Calculated properties

Si: silicon with 1 B and 2 O added, and 2 Si removed, in charge state −1, structure e8f84a by r2SCAN meta-GGA → energy relative to the initial configuration -0.32 eV